formula; symmetry; system; method; remark; result
Ga1 Sb1; F-43m; "30° Shockley partial, Burgers vector 1/6⟨112⟩, line along ⟨110⟩, glide plane (111), core structure: Ga core: glide set, with its core atoms paired along the line; Sb core: glide set, unreconstructed, dipole array with cores 21 Å apart"; r2SCAN; "not checked against measurements; the cell has little or no gap, so it may not be converged"; "minimum bond angle at the Sb core 86 degrees; largest bond angle in the Sb core 128 degrees"
As1 B1; F-43m; Frank partial of interstitial type, Burgers vector 1/3⟨111⟩, line along ⟨110⟩, fault plane (111), core structure: 5/7 ring, with every atom fourfold, dipole array with cores 17 Å apart; r2SCAN; "not checked against measurements; the cell has little or no gap, so it may not be converged"; "minimum bond angle at the B core 86 degrees; largest bond angle in the B core 137 degrees"
GaAs; F-43m; Lomer edge dislocation, Burgers vector 1/2⟨110⟩, line along ⟨110⟩, glide plane (001), core structure: 5/7 ring, dipole array with cores 20 Å apart; r2SCAN; "not checked against measurements; the crystal between the cell's cores is strongly sheared"; "minimum bond angle at the Ga core 98 degrees; largest bond angle in the Ga core 133 degrees; (ΔV/V_bulk)_min of the atomic Voronoi cells at the Ga core -10.6 %; maximum Voronoi volumetric strain of an atom at the Ga core, relative to bulk 23.7 %"